Simulation summary

Within hybrid DFT (HSE06), Ag_Mo in free-standing monolayer 2H-MoSe2 is found to have an equilibrium charge state at midgap of 0.00 e, a maximum stable defect charge q_max of 1 e and a most negative stable charge state of -1 e.